DFT results

| formula | case | theory | remark | core-level Zn 2p3/2 binding energy (from the vacuum level of the adsorbate-free surface, calibrated to one measured line) [eV] |
|---|---|---|---|---|
| hydroxylated wurtzite ZnO(0001) surface with 5.6 OH per nm² in bridge sites | surface Zn atom (bonded to H and 3 O; 1.4 Å below the adsorbate-free surface's top heavy atom) beside reacted B2H6 (rearranged), adsorbed at an areal density of 0.92/nm² | HSE06 ΔSCF on r2SCAN+rVV10 geometries | its lab check passed, but had no case like this; the slab has an unscreened polarization field; the slab's own field lowers the top's lines by roughly 0.2 eV against the substrate's; its calibration, in a metal, may not carry over; other products may be lower | 1024.55 |